Calculated properties

crystal, space group, system, functional, remark, result, observed
orthorhombic ordered PtSe0.5S0.5, "Fmmm, #69", -1.5% [100] uniaxial strain, PBEsol, without LO-TO splitting, maximum zone-center phonon frequency (no LO-TO splitting) 400 cm^-1, -
MgMnNi4Au2N2, I4/mmm, -, MACE-MPA-0 (machine-learned potential), not the ground state, V/N 12.0 Å^3/atom, -
orthorhombic Li2SrGeSe2S2, "Fmm2, #42", -, HSE06, -, computed band gap 2.75 eV, -
hexagonal Fe3Sn, -, "(0001) biaxial strain, ε = -2.4%", PBEsol, -, density of electronic states g(E) within roughly 0.2 eV on either side of the Fermi level 0.590 states/eV per atom; spin polarization near the Fermi level -24.87 %; maximum site-projected spin moment 2.201 μ_B; E_strained − E_unstrained 13.26 meV/atom; mean in-plane stress σ_∥ (positive = tensile) -7.546 GPa, "unstrained Fe3Sn (D0_19, P63/mmc): ordered moment 2.27 μB (for Fe, 77 K)"
orthorhombic CsPtH2, "Cmcm, #63", cell parameters taken from FrPtH2, PET-MAD-S 1.6 (machine-learned potential), without LO-TO splitting, maximum zone-center phonon frequency (no LO-TO splitting) 1561 cm^-1, -
LaRu2SiGeN, I4mm, -, r2SCAN+rVV10+SOC, doubtful: the cell and its end members may not have kept one structure, excess enthalpy over a mechanical mixture of I4/mmm LaRu2Si2N and I4/mmm LaRu2Ge2N -0.580 meV/atom, -
cubic BeZn3S4, "P-43m, #215", -, PBEsol, -, V/N 17.9 Å^3/atom, -
HfSiP2, Pm, -, PET-OMAD-S (machine-learned potential), -, incompressibility 124 GPa, -
CuMn2As2O8, P-1, -, TPSSh, doubtful, computed band gap 0.98 eV, -
orthorhombic Bi4O4TeS, "Cmmm, #65", -, SevenNet-0 (machine-learned potential), -, heat of formation -0.96 eV per atom, -
orthorhombic Sc2AuAl3, "Pmm2, #25", -, MACE-MPA-0 (machine-learned potential), -, lowest zone-centre optic mode frequency (negative when imaginary) 85.75 cm^-1, -
orthorhombic YCo, "Cmcm, #63", cell parameters taken from YGe, LDA, -, magnetic moment per atom 0.19 Bohr magnetons per atom, "YCo (amorphous): saturation moment per atom 0.3 μB (film, 4.2 K)"